Computed values

Task: estimate the r2SCAN+DMFT at 600 K with no U on the anions result for Nb2VO4 (Pbcn).
Answer: photon energy at α = 5 × 10⁴ cm⁻¹ for an insulator in DMFT 1.7 eV, DMFT solar absorptance of an insulating film 200 nm thick 49 %, α_DMFT(λ = 633 nm) 10.5 per μm, reflectivity at 633 nm (DMFT) 31 % and paramagnetic-phase gap from DMFT optics 1.6 eV